Al(N,N'-diisopropylacetamidinato)Cl2 on Al/Ni-terminated NiAl(110), iPr-amd: N,N'-diisopropylacetamidinate
functional: rev-vdW-DF2
longest intra-adsorbate C-N bond length: 1.49 angstrom
longest intra-adsorbate Al-Cl bond length: 2.26 angstrom